Q: What does r2SCAN meta-GGA give for the non-dissociated screw dislocation in cubic gallium monoarsenide (GaAs) (No. 216) (1/2⟨110⟩ dislocation, line along ⟨110⟩, most stable core structure found, dipole array with a core–core distance of 20 Å) (remark: not checked against measurements)?
A: The prelogarithmic elastic factor is 0.358 eV/Å and the excess volume per unit length is 3.2 Å³/Å.